{"formula": "In2GeS", "sg": "I-42d", "xc": "r2SCAN+rVV10", "basal-plane hole effective mass [m_e]": 0.97, "hole effective mass along c [m_e]": 0.99}